Calculated properties

Compound; Space group; System; Method; Remark; Result
In4GaSb5; R3m; +1% uniaxial strain along [11-20], other dimensions held; PET-OMAD-S (machine-learned potential); -; "ΔE vs. the undeformed cell 0.774 meV/atom; uniaxial stress σ (positive in tension) 0.724 GPa"
ordered Hf0.5Zr0.5S2; -; ultrathin sheet, uniaxial Δa/a0 = +3.6% at fixed transverse dimensions, with a the shortest lattice vector; CHGNet 0.3.0 (machine-learned potential); -; "ΔE vs. the undeformed cell 6.639 meV/atom; in-plane uniaxial stress (+ tensile, − compressive) 1.539 N/m"
beta-Ga2O3; C2/m; -0.75% biaxial strain in the (010) plane; GFN1-xTB (tight binding); -; "ΔE vs. the undeformed cell 0.965 meV/atom; half-trace of the in-plane stress tensor (compression negative) -1.876 GPa"
CuOSY; Pmm2, orthorhombic; ε_biax = +0.8% in the (001) plane; r²SCAN; -; "ΔE vs. the undeformed cell 1.210 meV/atom; half-trace of the in-plane stress tensor (compression negative) 1.558 GPa"
Ga2In2P3Sb; Amm2, orthorhombic; -2.4% strain along [100], no Poisson relaxation; MACE-MPA-0 (machine-learned potential); -; "ΔE vs. the undeformed cell 5.016 meV/atom; uniaxial stress σ (positive in tension) -2.638 GPa"
Cu2Mg; Fd-3m, cubic; ε_biax = -0.75% in the (111) plane; PET-OMAD-S (machine-learned potential); -; "ΔE vs. the undeformed cell 0.902 meV/atom; half-trace of the in-plane stress tensor (compression negative) -1.408 GPa"
BeMgO2; P3m1, trigonal; +1% [1-100] uniaxial strain; GGA-PBEsol; -; "ΔE vs. the undeformed cell 0.341 meV/atom; uniaxial stress σ (positive in tension) 1.274 GPa"
ordered Hf0.5Zr0.5O2; Pmmn, orthorhombic; +1% [010] uniaxial strain; PET-OMAD-S (machine-learned potential); -; "ΔE vs. the undeformed cell 0.799 meV/atom; uniaxial stress σ (positive in tension) 2.374 GPa"
Ge2NiPd; Pmn21, orthorhombic; +0.5% [100] uniaxial strain; PET-MAD-S 1.6 (machine-learned potential); -; "ΔE vs. the undeformed cell 0.079 meV/atom; uniaxial stress σ (positive in tension) 0.345 GPa"
Ba3HfSn2O9; P4/mmm; -1% biaxial strain in the (001) plane; optB88-vdW; -; "ΔE vs. the undeformed cell 2.796 meV/atom; half-trace of the in-plane stress tensor (compression negative) -3.105 GPa"
Mo2Nb2W; R-3m, rhombohedral; ε_biax = -2% in the (0001) plane; PET-OMAD-S (machine-learned potential); -; "ΔE vs. the undeformed cell 10.67 meV/atom; half-trace of the in-plane stress tensor (compression negative) -5.304 GPa"
Ge2N4Si; R3m, rhombohedral; +4.5% biaxial (11-20) strain at constant perpendicular cell length; GGA-PBEsol; -; "ΔE vs. the undeformed cell 69.80 meV/atom; half-trace of the in-plane stress tensor (compression negative) 23.92 GPa"
antiperovskite AlNTi3; -; ε_biax = -0.75% in the (001) plane; WC; -; "ΔE vs. the undeformed cell 0.537 meV/atom; half-trace of the in-plane stress tensor (compression negative) -1.222 GPa"
cubic perovskite NbO3Sr; Pm-3m, cubic; ε_biax = -2.4% in the (001) plane; AM05; doubtful: it includes the strain energy of another functional's geometry; ΔE vs. the undeformed cell 3.232 meV/atom
lithium metagermanate; Cmc21, orthorhombic; -2.4% biaxial (001) strain at constant perpendicular cell length; GGA-PBEsol; -; "ΔE vs. the undeformed cell 7.028 meV/atom; half-trace of the in-plane stress tensor (compression negative) -4.556 GPa"
tungsten monocarbide; P63mc, hexagonal; ε_biax = +1% in the (0001) plane; r²SCAN; -; "ΔE vs. the undeformed cell 1.190 meV/atom; half-trace of the in-plane stress tensor (compression negative) 1.750 GPa"
Cu2NiO3; P42/mmc, tetragonal; +1.2% [110] uniaxial strain; PET-MAD-S 1.6 (machine-learned potential); -; "ΔE vs. the undeformed cell 0.249 meV/atom; uniaxial stress σ (positive in tension) 0.615 GPa"
ordered WSe1.75Te0.25; P3m1, trigonal; ε_biax = -4.5% in the (0001) plane; PET-MAD-S 1.6+D3(BJ) (machine-learned potential); -; "ΔE vs. the undeformed cell 61.56 meV/atom; half-trace of the in-plane stress tensor (compression negative) -10.73 GPa"
rhombohedral barium titanium oxide; -; +0.8% [0001] uniaxial strain; CHGNet 0.3.0+D3(BJ) (machine-learned potential); -; "ΔE vs. the undeformed cell 0.593 meV/atom; uniaxial stress σ (positive in tension) 1.800 GPa"
AlCuO6Ti2; R3, rhombohedral; -2% [1-100] uniaxial strain; rigid-ion Morse (force field); -; "ΔE vs. the undeformed cell 3.271 meV/atom; uniaxial stress σ (positive in tension) -5.663 GPa"
Mg3Na2P2S; P4/mmm, tetragonal; ε_biax = -2.4% in the (001) plane; SevenNet-0 (machine-learned potential); -; "ΔE vs. the undeformed cell 8.440 meV/atom; half-trace of the in-plane stress tensor (compression negative) -3.082 GPa"
GaIn5Se4Te2; P3m1, trigonal; +0.5% [11-20] uniaxial strain; PBE+D3(BJ); -; "ΔE vs. the undeformed cell 0.112 meV/atom; uniaxial stress σ (positive in tension) 0.254 GPa"
CoFe3; P4/mmm, tetragonal; +1.5% biaxial (001) strain at constant perpendicular cell length; GGA-PBEsol; doubtful; ΔE vs. the undeformed cell 6.237 meV/atom
Hf2I3P3; Pm, monoclinic; ε_biax = -1% in the (001) plane; PBE+D3(BJ); -; "ΔE vs. the undeformed cell 1.386 meV/atom; half-trace of the in-plane stress tensor (compression negative) -0.729 GPa"